Calculated properties

ordered Sc0.2Ga0.8N [No. 160] by DFT (r2SCAN) -> calculated minimum direct band gap 2.37 eV
NiSO4 [Cmcm] by r2SCAN+U -> incompressibility 94 GPa